crystal	case	method	remark	result
F-for-O substitution in the TaN(001)/a-SiO₂/TaN(001) stack (excess O: 4.0 nm⁻²)	9.2 Å from the electrode's outer plane at interface 1, in the amorphous SiO2, at a site bonded to 2 Si, 8.0×10¹³ per cm²	r2SCAN meta-GGA	one site in one model	defect charge state q at the Fermi level of the electrode 1 e; number of electrons donated to the metal gate by the defect, Bader partitioning 0.43; Bader partial charge of F -0.90 e; nearest-neighbour distance of the F atom (F–Si) 1.710 Å
La_Hf in a stack of (010)-oriented m-HfO₂ between (110)-oriented Mo electrodes	5.4 Å from the electrode's outer plane at interface 1, in the monoclinic HfO2, at a site bonded to 7 O, 9.4×10¹³ per cm²	HSE06 hybrid DFT	one site in one model	defect charge state q at the Fermi level of the electrode -1 e; number of electrons donated to the metal gate by the defect, Bader partitioning -0.30; nearest-neighbour distance of the La atom (La–O) 2.210 Å; Bader partial charge of La 2.18 e
interstitial F in a stack of amorphous Al2O3 between Ru(0001) electrodes	8.2 Å from the electrode's outer plane at interface 1, in the amorphous Al2O3, 10.5×10¹³ per cm²	LAK	one site in one model	defect charge state q at the Fermi level of the electrode -1 e; number of electrons donated to the metal gate by the defect, Bader partitioning -0.31; Bader partial charge of F -0.93 e
F on O's site in a stack of monoclinic HfO₂(010) between TiN(001) electrodes with 3.7 more O per nm²	4.7 Å from the electrode's outer plane at interface 1, in the monoclinic HfO2, at a site bonded to 3 Hf, 9.4×10¹³ per cm²	r2SCAN meta-GGA	one site in one model; the charge is unsure	defect charge state q at the Fermi level of the electrode 1 e